Calculated properties

According to GGA-PBEsol, BeO in P42/mnm (-2% uniaxial strain along [110]) has a lowest Γ-point phonon frequency excluding acoustic modes (imaginary reported as negative) of 175.8 cm-1. At the r²SCAN level, InBiO4 in Cmmm (-0.75% biaxial strain in the (001) plane) (remark: doubtful) shows a lowest Γ-point phonon frequency excluding acoustic modes (imaginary reported as negative) of 58.20 cm-1. According to CHGNet 0.3.0+D3(BJ) (machine-learned potential), Sc₃VO₄Br₄ in Fmm2, orthorhombic (pressurized to 3 GPa) has a lowest Γ-point phonon frequency excluding acoustic modes (imaginary reported as negative) of 20.25 cm-1. At the r²SCAN level, In₂SMoO₈ in Cmmm, orthorhombic (remark: doubtful) shows a lowest Γ-point phonon frequency excluding acoustic modes (imaginary reported as negative) of -239.7 cm-1. At the r²SCAN level, TiRh₂Ge₂ in I4/mmm, tetragonal shows a lowest Γ-point phonon frequency excluding acoustic modes (imaginary reported as negative) of 78.55 cm-1. At the HSE06+D3(BJ) level, nickel monotelluride in R3̄m, rhombohedral (+2% strain along the [11̄00] axis, no transverse cell relaxation) shows a lowest Γ-point phonon frequency excluding acoustic modes (imaginary reported as negative) of 88.25 cm-1. At the HSE06+D3(BJ) level, In₃GaSe₂S₂ in Cm, monoclinic (pressurized to 3 GPa) shows a lowest Γ-point phonon frequency excluding acoustic modes (imaginary reported as negative) of 52.23 cm-1. According to GGA-PBEsol, HfMnCoRh in F4̄3m, cubic has a lowest Γ-point phonon frequency excluding acoustic modes (imaginary reported as negative) of 177.9 cm-1.